half-Heusler LiMgSb (element: Sb) was studied in PBEsol, harmonic, where its PBEsol rms displacement of Sb along one axis at 298 K equals 0.103 angstrom.